Computed values

r²SCAN predicts that EuMgF4 [Cmc21] has a calculated bandgap energy of 0.66 eV.
Measurements on SrIr2 (Fd-3m) find a band gap of 0 eV (Laves, a metal, no gap). PBE predicts that C15 SrIr2 has a calculated bandgap energy of 0.00 eV.
HSE06 predicts that PbTaF7 [P2_1] has a calculated bandgap energy of 5.88 eV.
HSE06 gives delafossite LaCuO2 a calculated bandgap energy of 3.87 eV.
r²SCAN gives Li2Sr3Rh7 [R-3m] a calculated bandgap energy of 0.00 eV.
DD-r²SCANH with spin-orbit coupling predicts that InI [Fm-3m] has a calculated bandgap energy of 1.98 eV.
HSE06 gives BiInF8 [P6_222] a calculated bandgap energy of 3.77 eV.
HSE06+D3 predicts that BiNbO3Cl2 [C2/m] has a calculated bandgap energy of 2.14 eV.